Calculated properties

## orthorhombic SrLa3Ga4Al2 (No. 38)
r2SCAN meta-GGA results
mass per unit volume: 5.21 g/cm3
energy above the convex hull of competing phases: 26 meV per atom
atomisation energy per atom: 3.85 eV per atom
N(E_F): 0.52 per eV per atom

## monoclinic Tb2Rh3Si5 (No. 15)
r2SCAN meta-GGA results
mass per unit volume: 7.82 g/cm3
energy above the convex hull of competing phases: -29 meV per atom
N(E_F): 0.38 per eV per atom

## LaMgSnSb (P4/nmm)
r²SCAN+rVV10 results
formation energy: -0.80 eV per atom

## ZrNF (R-3m)
HSE06 hybrid DFT results
theoretical E_g^dir: 3.42 eV